First-principles data

rVV10 run on C₇H₁₃Cl₂N (space group P2₁2₁2₁, orthorhombic), at a pressure of 1 GPa finished: lowest Γ-point phonon frequency excluding acoustic modes (imaginary reported as negative) = 33.04 cm^-1
MACE-MPA-0 (machine-learned potential) run on DyAgCu3Au (space group R3m) finished: lowest Γ-point phonon frequency excluding acoustic modes (imaginary reported as negative) = 65.41 cm^-1
PET-OMat-S (machine-learned potential) run on Ni₂AgCuIn₈ (space group P422, tetragonal) finished: lowest Γ-point phonon frequency excluding acoustic modes (imaginary reported as negative) = 43.49 cm^-1
PET-OMat-S (machine-learned potential) run on ZrAuGa (space group P63/mmc) finished: lowest Γ-point phonon frequency excluding acoustic modes (imaginary reported as negative) = -49.81 cm^-1
DFT-PBEsol run on Ba₂Pd₄AuSb₃ (space group P4̄m2, tetragonal) finished: lowest Γ-point phonon frequency excluding acoustic modes (imaginary reported as negative) = -26.32 cm^-1
SevenNet-0 (machine-learned potential) run on HgMnSeTe (space group P3m1) finished: lowest Γ-point phonon frequency excluding acoustic modes (imaginary reported as negative) = 17.15 cm^-1
hybrid DFT (HSE06) run on TiAgPtAl (space group I4̄m2, tetragonal) finished: lowest Γ-point phonon frequency excluding acoustic modes (imaginary reported as negative) = 90.40 cm^-1
r²SCAN+D3(BJ) run on p-chloranil (C₆Cl₄O₂), at a pressure of 4.5 GPa finished: lowest Γ-point phonon frequency excluding acoustic modes (imaginary reported as negative) = 32.98 cm^-1
DFT (LDA) run on LiNbRuSi (space group F4̄3m, cubic) finished: lowest Γ-point phonon frequency excluding acoustic modes (imaginary reported as negative) = 238.6 cm^-1
MACE-MPA-0 (machine-learned potential) run on TiCoPtAl (space group P4₂22, tetragonal) finished: lowest Γ-point phonon frequency excluding acoustic modes (imaginary reported as negative) = 24.07 cm^-1
PET-OMat-S (machine-learned potential) run on Hf₂FeIr₂NiAl₂ (space group P4̄m2, tetragonal) finished: lowest Γ-point phonon frequency excluding acoustic modes (imaginary reported as negative) = 90.98 cm^-1
HSE06+D3(BJ) run on coronene (C₂₄H₁₂), at a pressure of 2 GPa finished: lowest Γ-point phonon frequency excluding acoustic modes (imaginary reported as negative) = 49.73 cm^-1